According to PBEsol, RbK₅P₂ in P3m1, #156 (under biaxial strain of +1.5% in the (0001) plane, other dimensions fixed) (remark: without LO-TO splitting) has a highest Γ-point phonon frequency of 169 cm-1.
According to PBEsol, Ta2NiAl3 in R-3m has a V/N of 14.5 A^3/atom.
At the HSE06 level, Cd₃STe₂ in P3m1, #156 shows a theoretical E_g of 0.99 eV.
According to HSE06, CoPdPt₂Ni₄Ge₂Si₂ in I4mm, #107 has a V/N of 12.5 A^3/atom.
According to SevenNet-l3i5+D3(BJ) (machine-learned potential), AcCuSeO₆ in P312, #149 has a polycrystalline shear modulus in the Voigt-Reuss-Hill approximation of 44.11 GPa, a polycrystalline Young's modulus (Hill) of 119.7 GPa, a C11 of 228.7 GPa, a C12 of 138.1 GPa, a C13 of 89.76 GPa and a C33 of 183.6 GPa.
At the rVV10 level, PdPt₃S₈ in P-3m1, #164 shows an E_form of -0.43 eV/atom.
According to HSE06, Sc2InAlN4 in Cmmm has a theoretical E_g of 2.07 eV.
According to MACE-MPA-0 (machine-learned potential), P₂O₂Te in I4/mmm, #139 has a lowest optical-branch frequency at the BZ center (negative for an imaginary mode) of -385.5 cm-1.